DFT results

crystal & theory & minimum direct gap minus fundamental gap from G0W0 on top of r2SCAN [eV] \\
\hline
chalcopyrite AgInS$_{2}$ & G0W0 from r2SCAN & 0.00 \\